Task: estimate the r²SCAN result for N_O in amorphous In-Ga-Zn-O (In:Ga:Zn = 3:1:1) (defect charge -1, nitride anion with one Ga–N bond of 1.86 Å and three In–N bonds of 2.14, 2.18 and 2.21 Å) (remark: a learned potential made the glass).
Answer: wavenumber of the highest harmonic normal mode of the defect in a frozen host 661 cm-1 and net Bader charge of that nitrogen atom -1.58 e

Q: What does r²SCAN give for F on O's site in amorphous InGaZnO4 (charge -1, as a fluoride ion, with two electrons trapped near it, with F bonded to Ga at 1.90 Å, In at 2.34 Å) (remark: a learned potential made the glass; the ion has left its site, so it's more like an interstitial near a neutral vacancy)?
A: The wavenumber of the highest harmonic normal mode of the defect in a frozen host is 399 cm-1 and the net Bader charge of that fluorine atom is -0.79 e.

Q: What does r²SCAN give for interstitial Cl in amorphous Ga-Zn oxide (Ga:Zn = 1:5) (charge -1, as a chloride ion, with Cl bonded to Zn at 2.36 Å, Zn at 2.60 Å, Zn at 2.82 Å) (remark: a learned potential made the glass)?
A: The wavenumber of the highest harmonic normal mode of the defect in a frozen host is 232 cm-1 and the net Bader charge of that chlorine atom is -0.69 e.

Task: estimate the r²SCAN result for amorphous indium gallium zinc oxide (In:Ga:Zn = 2:1:2 in atomic ratio) with interstitial oxygen (charge -2, as an oxide ion, with O bonded to Zn at 2.02 Å, Zn at 2.06 Å, In at 2.13 Å, In at 2.25 Å) (remark: a learned potential made the glass).
Answer: wavenumber of the highest harmonic normal mode of the defect in a frozen host 509 cm-1 and net Bader charge of that oxygen atom -1.29 e